DFT results

formula  symmetry  system  theory  remark  result
orthorhombic SnSi<sub>3</sub>  No. 42  lattice parameters set to GeSi<sub>3</sub> values  GFN1-xTB (tight binding)  -  Hill-averaged shear modulus G<sub>H</sub> 11.75 GPa; aggregate Young's modulus Y (VRH) 33.99 GPa
RuHfSr₂O₆  C2/m  (100) plane strained biaxially by -1%  DFT-PBE  -  electronic DOS in a window of about ±0.2 eV centered on the Fermi energy 0.257 states/eV per atom; DOS spin polarization near E<sub>F</sub> -97.78 %; largest on-site spin moment 1.447 μ_B
tetragonal PbSb  No. 123  -  DFT-PBEsol  without LO-TO splitting  highest-frequency Γ mode without LO–TO splitting 92 cm-1
trigonal HfSSe  No. 156  +2% equibiaxial strain in (0001)  PET-OMAD-S+D3(BJ) (machine-learned potential)  without LO-TO splitting  highest-frequency Γ mode without LO–TO splitting 294 cm-1
monoclinic Ni<sub>2</sub>GeSi  No. 4  +1% equibiaxial strain in (001)  DFT-PBEsol  -  mean atomic volume 12 Å³ per atom
RbBe3MnF9  P-6c2  -  PBE+U  -  E<sub>f</sub> -3.4 eV/atom
tetragonal CaSrO<sub>4</sub>  No. 97  under uniaxial strain of +1.5% in the [001] direction  DFT-PBEsol  -  lattice constant a 4.841 Å; lattice parameter c 6.401 Å; mass per unit volume 4.243 g/cm3; ⟨d<sub>NN</sub>⟩ 1.837 Å; shortest O–X distance (X in the first shell) 1.488 Å; maximum first-shell O–neighbour separation r<sub>max</sub> 1.488 Å
rhombohedral Ge<sub>2</sub>ZrSnO<sub>6</sub>  No. 160  +2% equibiaxial strain in (10-10)  DFT (LDA)  doubtful  harmonic average of the effective mass of holes over crystal directions 1.940 m0
rhombohedral In<sub>3</sub>AlAsSb<sub>3</sub>  No. 160  -  PET-OMat-S (machine-learned potential)  -  Hill-averaged shear modulus G<sub>H</sub> 12.47 GPa; aggregate Young's modulus Y (VRH) 34.56 GPa; elastic stiffness constant C<sub>11</sub> 70.24 GPa; elastic stiffness constant C<sub>12</sub> 35.30 GPa; elastic stiffness constant C<sub>13</sub> 45.51 GPa; elastic stiffness constant C<sub>33</sub> 61.99 GPa
tetragonal EuRh<sub>2</sub>As<sub>2</sub>  No. 139  lattice parameters set to EuFe<sub>2</sub>As<sub>2</sub> values  PW91  doubtful  electronic DOS in a window of about ±0.2 eV centered on the Fermi energy 0.775 states/eV per atom; DOS spin polarization near E<sub>F</sub> 23.37 %
tetragonal Sr<sub>2</sub>HfSnO<sub>6</sub>  No. 87  -  DFT-PBEsol  -  m<sub>e</sub>* 0.37 m0
tetragonal SnGe<sub>3</sub>  No. 115  P-4m2 atomic arrangement  WC  -  electronic DOS in a window of about ±0.4 eV centered on the Fermi energy 0.094 states/eV per atom
orthorhombic Co<sub>3</sub>Ni<sub>2</sub>Si<sub>10</sub>  No. 71  -  DFT-PBEsol  -  mean atomic volume 13 Å³ per atom
trigonal Hf<sub>2</sub>S<sub>2</sub>SeTe  No. 156  -  PBE+D3(BJ)  -  mean atomic volume 24 Å³ per atom
orthorhombic Pt<sub>2</sub>TaSi  No. 26  under uniaxial strain of +0.75% in the [001] direction  PET-OMAD-S (machine-learned potential)  -  mean atomic volume 15 Å³ per atom
In2TeS  R-3m  -  DFT-PBE  -  mean atomic volume 27 Å³ per atom